First-principles data

With PBEsol on r2SCAN geometries, we obtain for Ir_i in amorphous La2Hf2O7 (charge -1, Fermi level at mid-gap, mean over cells' lowest sites) (remark: not checked against measurements; a learned potential made the glass) an E_sol vs. bulk Ir of 3.16 eV and a solution energy relative to a free Ir atom of -5.21 eV.

With r2SCAN+rVV10 on rescaled r2SCAN geometries, we obtain for Cl bound to the Hf vacancy in HfN (space group #225) (Cl next to 6 N and 4 Hf, including the vacancy's formation, Cl taken from HCl with release of H2, removed Hf referred to the pure element) (remark: not checked against measurements) a dissolution energy neglecting zero-point vibrations of 5.74 eV and a ΔE_sol (with r2SCAN ZPE correction) of 5.75 eV.

Calculations on interstitial In in RuSi (space group Pm-3m) with DFT-r2SCAN (remark: not checked against measurements; it pushes an atom of Si off its site) yield an E_sol(In) vs. bulk In of 8.09 eV.

Calculations on N trapped at a vacancy in Au (space group Fm-3m) (N next to 3 Au, including the vacancy's formation, N taken from N2 gas) with RPBE on rescaled r2SCAN geometries (remark: not checked against measurements) yield a dissolution energy neglecting zero-point vibrations of 4.25 eV and a ΔE_sol (with r2SCAN ZPE correction) of 4.25 eV.

Calculations on an extra tungsten atom in porous organosilicate glass (SiCOH) with a 2:3 methyl-to-Si ratio (charge +1, Fermi level at mid-gap, mean over cells' lowest sites) with DFT-r2SCAN (remark: not checked against measurements; the glass is a bond-switching model) yield an E_sol vs. bulk W of 5.73 eV and a solution energy relative to a free W atom of -2.20 eV.

With PBEsol on r2SCAN geometries, we obtain for an extra Si atom in amorphous TaB2 (relaxed from the largest voids, mean over sites) (remark: not checked against measurements; a learned potential made the glass) an E_sol vs. bulk Si of 0.65 eV.

Calculations on an extra Y atom in organosilicate glass (SiCOH) with one methyl group to each Si (charge 0, mean over cells' lowest sites) with HSE06 on r2SCAN geometries (remark: not checked against measurements; the glass is a bond-switching model) yield a solution energy relative to a free Y atom of -2.78 eV.

Calculations on the point defect Ga(N) in TiTaN2 (space group #141) (an ordered alloy) with DFT-r2SCAN (remark: not checked against measurements) yield a defect formation energy of dissolved Ga, chemical potentials set by bulk Ga and N2 of 6.80 eV.

With PBEsol on rescaled r2SCAN geometries, we obtain for the point defect C(i) in Ag (space group #225) (most stable site, C next to 6 Ag, C taken from diamond) (remark: the same calculation in r2SCAN missed its lab check on heats of solution) a dissolution energy neglecting zero-point vibrations of 3.80 eV.

Calculations on the point defect Mo(Si) in Pd2Si (space group #189) (the lowest of the inequivalent sites, rich limits set by the pure elements or spontaneous vacancies, ignoring other compounds) with PBEsol on r2SCAN geometries (remark: not checked against measurements) yield a dissolution energy of Mo from bulk Mo (Pd-rich) of 1.44 eV and a dissolution energy of Mo from bulk Mo (Si-rich) of 3.73 eV.

With PBEsol on r2SCAN geometries, we obtain for the point defect Co(Si) in ZrSi2 (space group #63) (the lowest of the inequivalent sites) (remark: not checked against measurements) a solution energy of Co relative to bulk Co and bulk Si of 0.77 eV.

Calculations on Re on Nb's site in NbSi2 (space group P6222) (rich limits set by the pure elements or spontaneous vacancies, ignoring other compounds) with DFT-r2SCAN (remark: not checked against measurements) yield a dissolution energy of Re from bulk Re (Nb-rich) of 0.91 eV and a dissolution energy of Re from bulk Re (Si-rich) of -0.70 eV.

With optB86b-vdW on r2SCAN geometries, we obtain for the point defect Ca(Pt) in PtAl2 (space group #225) (rich limits set by the pure elements or spontaneous vacancies, ignoring other compounds) (remark: not checked against measurements) a dissolution energy of Ca from bulk Ca (Pt-rich) of 3.67 eV and a dissolution energy of Ca from bulk Ca (Al-rich) of 1.01 eV.

Calculations on F bound to the Si vacancy in Ti5Si3 (space group #193) (F next to 3 Ti, including the vacancy's formation, F taken from F2 gas, removed Si referred to the pure element) with DFT-r2SCAN (remark: not checked against measurements) yield a dissolution energy neglecting zero-point vibrations of -0.32 eV and a solution energy E_sol including zero-point energy of -0.31 eV.

Calculations on the point defect P(i) in TiAl3 (space group #139) (most stable site, P next to 5 Al and 4 Ti, host Al displaced off the lattice sites, P taken from P2 gas) with RPBE on rescaled r2SCAN geometries (remark: not checked against measurements) yield a dissolution energy neglecting zero-point vibrations of 0.83 eV and a ΔE_sol (with r2SCAN ZPE correction) of 0.86 eV.

Calculations on one CO molecule in amorphous GeS2 (at one cell's lowest site, centred 3.73 Å from the nearest atom of the undisturbed glass, closest contact O to S 3.42 Å) with r2SCAN+rVV10 (remark: not checked against measurements; a learned potential made the glass) yield an energy of solution from the gas phase (negative if energetically favourable) of -0.29 eV and an E_sol(with ZPE) − E_sol(without ZPE) of 0.02 eV.

Calculations on the point defect Sb(C) in TiC (space group #225) (rich limits set by the pure elements or spontaneous vacancies, ignoring other compounds) with PBEsol on r2SCAN geometries (remark: not checked against measurements) yield a dissolution energy of Sb from bulk Sb (Ti-rich) of 5.62 eV and a dissolution energy of Sb from bulk Sb (C-rich) of 6.29 eV.

With RPBE on r2SCAN geometries, we obtain for the point defect La(Al) in NbAl3 (space group #139) (the lowest of the inequivalent sites, rich limits set by the pure elements or spontaneous vacancies, ignoring other compounds) (remark: not checked against measurements) a dissolution energy of La from bulk La (Nb-rich) of 2.48 eV and a dissolution energy of La from bulk La (Al-rich) of 3.04 eV.

With optB86b-vdW on r2SCAN geometries, we obtain for the point defect Mg(Si) in Ti3SiC2 (space group #194) (remark: not checked against measurements) a solution energy of Mg relative to bulk Mg and bulk Si of 1.51 eV.

With PBEsol on rescaled r2SCAN geometries, we obtain for F bound to the C vacancy in ZrC (space group #225) (F next to 6 Zr, including the vacancy's formation, F taken from HF with release of H2, removed C referred to the pure element) (remark: not checked against measurements) a dissolution energy neglecting zero-point vibrations of -0.78 eV and a ΔE_sol (with r2SCAN ZPE correction) of -0.85 eV.

Calculations on the point defect Li(Re) in Re (space group #194) with RPBE on r2SCAN geometries (remark: not checked against measurements) yield an E_sol(Li) vs. bulk Li of 1.46 eV.

With PBEsol on r2SCAN geometries, we obtain for an extra Ti atom in fluorosilicate glass (SiOF) with 7% F (charge +1, Fermi level at mid-gap, mean over cells' lowest sites) (remark: not checked against measurements; the glass is a bond-switching model) an E_sol vs. bulk Ti of 1.55 eV and a solution energy relative to a free Ti atom of -4.27 eV.

With PBEsol on r2SCAN geometries, we obtain for the point defect Li(i) in Ni3Si (space group #221) (remark: not checked against measurements) an E_sol(Li) vs. bulk Li of 3.62 eV.

With DFT-r2SCAN, we obtain for an extra Ga atom in amorphous Al3O3N (charge +1, Fermi level at mid-gap, mean over cells' lowest sites) (remark: not checked against measurements; a learned potential made the glass) an E_sol vs. bulk Ga of 1.39 eV and a solution energy relative to a free Ga atom of -1.45 eV.